{"compound": "BaZrSiO5", "space_group": "C2/c, monoclinic", "method": "r²SCAN", "average electron effective mass [m_0]": 1.40}
{"compound": "AgInCr4Te8", "space_group": "F-43m, cubic", "method": "r2SCAN+rVV10", "formation energy per atom [eV atom⁻¹]": -0.42}
{"compound": "SbBO3", "space_group": "Cc, monoclinic", "method": "r2SCAN+rVV10", "hull distance [meV/atom]": 93, "E_coh [eV atom⁻¹]": 5.47, "crystal density [g cm⁻³]": 4.38, "DFT+SOC formation energy [eV atom⁻¹]": -1.930}
{"compound": "Hf2TiC2", "space_group": "C2/m, monoclinic", "method": "r²SCAN", "atomic volume [Å3/atom]": 14.0}
{"compound": "YPd9Au2", "space_group": "P4/mmm", "method": "r²SCAN", "stiffness coefficient c11 [GPa]": 194, "stiffness coefficient c12 [GPa]": 143, "stiffness coefficient c13 [GPa]": 144, "stiffness coefficient c33 [GPa]": 197, "stiffness coefficient c44 [GPa]": 72.3, "stiffness coefficient c66 [GPa]": 67.1}
{"compound": "La2ScRhPd2Sn3", "space_group": "Amm2, orthorhombic", "method": "r²SCAN", "stiffness coefficient c44 [GPa]": 41.7, "stiffness coefficient c55 [GPa]": 25.7, "stiffness coefficient c66 [GPa]": 58.8}
{"compound": "Ba4S", "space_group": "Pm-3m, cubic", "method": "r2SCAN+rVV10", "atomic volume [Å3/atom]": 51.5}
{"compound": "K3PaTa2O9", "space_group": "P-3m1", "method": "r²SCAN", "energy separation between the two highest valence bands [eV]": 0.00}
{"compound": "Mo2Rh", "space_group": "I4/mmm, tetragonal", "method": "r²SCAN", "atomic volume [Å3/atom]": 15.0}
{"compound": "Cr2Ti6O15", "space_group": "P-1, triclinic", "method": "r2SCAN+U", "atomic volume [Å3/atom]": 10.4}
{"compound": "Ba2MgAg3", "space_group": "Fmmm, orthorhombic", "method": "r²SCAN", "Mg–Ag nearest-neighbor distance [angstrom]": 2.79, "Ba–Ag nearest-neighbor distance [angstrom]": 3.59}
{"compound": "Li2PbGeSe4", "space_group": "I-42m, tetragonal", "method": "r2SCAN with spin–orbit coupling", "spin splitting ΔEVB [meV]": 0.00, "spin-splitting parameter α of the valence band [eV Å]": 0.10, "spin splitting of the conduction band [meV]": 1100}
{"compound": "LiAg2AlF6", "space_group": "Fm-3m", "method": "r²SCAN", "energy separation between the two highest valence bands [eV]": 0.00}
{"compound": "K2FeF5", "space_group": "C2/m, monoclinic", "method": "r2SCAN+U", "electron density-of-states effective mass [m_0]": 29, "effective density of states for electrons at T = 300 K [per cm³]": 3.9e+21, "energy separation to the next conduction band of the same spin [eV]": 0.03, "DOS effective mass m*_DOS (holes) [m_0]": 28, "effective density of states in the valence band at 300 K [per cm³]": 3.7e+21, "separation of the two highest valence bands in the VBM spin channel [eV]": 0.09}
{"compound": "Bi5V2O12", "space_group": "C2, monoclinic", "method": "r2SCAN+U", "separation of the two highest valence bands in the VBM spin channel [eV]": 0.28}
{"compound": "C6H14ClGdN10O7", "space_group": "P-1, triclinic", "method": "r2SCAN+rVV10", "stiffness coefficient c24 [GPa]": -5.9, "stiffness coefficient c25 [GPa]": -2.3, "stiffness coefficient c26 [GPa]": 6.0, "stiffness coefficient c34 [GPa]": -9.0, "stiffness coefficient c35 [GPa]": -3.2, "stiffness coefficient c36 [GPa]": 4.3}